Calculations on orthorhombic BaPbZr2O6 (Amm2, no. 38) with SCAN (remark: doubtful) yield a mean electron mass of 0.68 electron masses.

Calculations on tetragonal VNbWRu3 (P4mm, no. 99) with DFT (r2SCAN) yield a density of 11.86 g/cm³, a mean distance to the nearest neighbour of 2.619 Å, a lattice constant a of 2.917 Å, a lattice constant c of 10.38 Å and a mean distance from the V site to its 12 nearest neighbours of 2.661 Å.